First-principles data

With HSE06, we obtain for Sn₃AsO₄F₃ (space group #146) (on the lattice of Sn3PO4F3) a calculated band gap of 4.47 eV. As measured, W2N (cubic, Fm-3m) at ambient pressure has a density of 17.8 g/cm³ (298 K). Calculations on W₂N (space group #166) (at 8 GPa) with r²SCAN yield a lattice constant a of 2.856 Å, a lattice constant c of 15.05 Å, a density of 17.89 g/cm³, a mean distance to the nearest neighbour of 2.151 Å and a mean distance from the W site to its 3 nearest neighbours of 2.151 Å. Calculations on InPd₃ (space group #221) (+1.6% uniaxial strain along [110], other dimensions held) with HSE06 (remark: without LO-TO splitting) yield a top optical phonon of 187 cm-1. With r²SCAN, we obtain for Zn₂ZrMg (space group #225) an electron-phonon coupling constant λ of 0.241 and an electrons' mean free path at 300 K of 12.14 nm. With PBEsol+SOC, we obtain for MnSr₂O₃ (space group #71) a calculated band gap of 0.00 eV. With r²SCAN, we obtain for InScY₂N₄ (space group #65) (at 4 GPa) a longest distance from Y to its first shell of neighbours of 2.363 Å and a change in volume of -2.128 %. With HSE06, we obtain for Al₅Ga₂As₇ (space group #160) a calculated smallest direct gap of 2.079 eV. With LDA, we obtain for ScZn2 (space group P6/mmm) a density of states within about 0.4 eV of the Fermi level of 0.698 states/eV per atom. Calculations on In₂NaKBr₄ (space group #10) with BLYP (remark: doubtful: it includes the strain energy of another functional's geometry) yield an energy of formation of -1.31 eV/atom. Calculations on AlIn2Se2S2 (space group C2/m) with PBEsol yield a density of states within about 0.2 eV of the Fermi level of 0.215 states/eV per atom. Calculations on AlGa₂NP₂ (space group #156) with r²SCAN yield a calculated band gap of 0.00 eV. Calculations on Al₄N₃P (space group #215) (+2.25% biaxial strain in the (001) plane) with HSE06 yield a calculated smallest direct gap of 0.614 eV. Calculations on Ga₂InP₃ (space group #119) (at 2 GPa) with HSE06 yield a volume of 21.5 Å³/atom. Calculations on NbHfAl (space group Imma) with HSE06 yield an energy of formation of 0.05 eV/atom. Calculations on Au₄Ru₄Mo₃Ta (space group #44) with PBEsol yield a density of states within about 0.4 eV of the Fermi level of 0.724 states/eV per atom and a highest zone-centre vibration of the computed cell of 239.1 cm⁻¹. Calculations on CdCa₂O₃ (space group #71) with PBEsol yield a volume of 13.4 Å³/atom.